First-principles data

According to HSE06, SnCuNb (space group Pnma) has a calculated band-gap energy of 0.00 eV.